Calculated properties

| Compound | Symmetry | Theory | Result |
|---|---|---|---|
| CoIn5La | P4/mmm | PBEsol+DMFT | maximum dynamically screened moment of a d shell in the paramagnetic state 0.158 μB; largest instantaneous d-shell magnetic moment 1.414 μB; mass enhancement m*/m 1.203 |
| Cd2ISb | I-42d | HSE06 hybrid DFT | volume per atom 38.5 A^3/atom |